First-principles data

## Cs₂BaSrBi₂ (Pmn2₁, #31)
HSE results
calculated bandgap energy: 1.39 eV

## LiYZnAs₂ (P3m1, #156)
HSE results
calculated bandgap energy: 0.90 eV

## Lu₂Hf₂O₇ (Cmmm, #65)
HSE results
calculated bandgap energy: 3.28 eV

## Ti₃S₂Br₄ (Cm, #8)
r²SCAN results
calculated bandgap energy: 0.46 eV

## KMn₄AsTe₃ (Cmcm, #63)
r²SCAN+rVV10 results
calculated bandgap energy: 1.36 eV

## W₄NiB₄H (Immm, #71)
r²SCAN results
calculated bandgap energy: 0.00 eV

## LiScPb (F4̄3m, #216)
r²SCANh results
calculated bandgap energy: 1.29 eV

## HgTlSi7As (P3m1)
HSE results
calculated bandgap energy: 0.00 eV

## BaSrS₂ (P4/nmm, #129)
HSE results
calculated bandgap energy: 3.17 eV

## Cs₂CuF₄ (Cmce, #64)
GGA-PBE results
calculated bandgap energy: 1.23 eV

## marcasite-type FeP₂
evGW0 results
calculated bandgap energy: 0.50 eV
observed: band gap = 0.37 eV

## K₂LaS₄Br (I4̄2d, #122)
r²SCAN results
calculated bandgap energy: 2.86 eV

## 15R-SiAlON (Al₄SiO₂N₄) (R3m, #160)
HSE results
calculated bandgap energy: 3.58 eV

## PoSeS (R3m, #160)
r²SCAN+rVV10 results
calculated bandgap energy: 0.84 eV

## CsLuHf₂O₆ (P3̄m1, #164)
DD-r²SCANH with spin-orbit coupling results
calculated bandgap energy: 5.06 eV

## AuGaCl₅ (C222, #21), spin-restricted
r²SCAN+D4 results
calculated bandgap energy: 1.25 eV